Calculated properties

formula	space group	system	theory	remark	result
arsenic dioxide	Pmna	under an applied pressure of 6 GPa	r2SCAN-L	-	calculated bandgap energy 0.00 eV
Cs2MoI6	P-3m1	-	DFT (r2SCAN)	-	volume per atom 43.3 Å³ per atom
D03 Fe3Ga	-	-	PBEsol+DMFT	-	calculated bandgap energy 0.00 eV
ZrSeS	P-4m2	+0.5% uniaxial strain along [100]	GFN1-xTB (tight binding)	-	strain energy 0.056 meV atom⁻¹; uniaxial stress σ (positive in tension) 0.169 GPa
Co1 Cu1 Pt4 W2	P4/mmm	-	DFT (PBEsol)	-	total magnetic moment per atom 0.26 μ_B/atom
Nb1 O5 V1	P4/nmm	-	PET-MAD-S 1.6 (machine-learned potential)	-	volume per atom 13.5 Å³ per atom
Ag1 Ni3 Sn3	Cm	-	TM	doubtful: it includes the strain energy of another functional's geometry	formation enthalpy -0.17 eV/atom
Ni1 Ti4	I4/m	-	DFT (LDA)	doubtful: the average over energy may be far from the value at the Fermi level itself, and can even change the other way	density of states within about 0.2 eV of the Fermi energy 1.395 states/eV per atom
Cd2 F7 K3	I4/mmm	with the lattice vectors of K3Zn2F7	DFT (r2SCAN)	-	strong-absorption onset (α = 10 μm⁻¹) 6.810 eV; reflectivity R(λ = 589 nm) 3.886 %; n(589 nm) 1.491; k at 589 nm 0.000; n(193 nm) 1.720; k at 193 nm 0.048
InGaTi5Sb7	R3m	-	DFT (LDA)	-	density of states within about 0.4 eV of the Fermi energy 0.889 states/eV per atom; near-EF spin polarization -1.75 %; highest spin moment of any atom 0.741 μB
K2NaLaF6	I4/m	-	DFT (PBEsol)	-	electron effective mass m* 0.56 m_e
Rb4 Se1 Te3	Pm	-1.5% equibiaxial strain in (001)	hybrid DFT (HSE06)	-	calculated lowest direct bandgap 1.695 eV; harmonic average of the effective mass of holes over crystal directions 0.656 m_e; strain energy 1.231 meV atom⁻¹; ⟨σ∥⟩ (tension positive) -0.337 GPa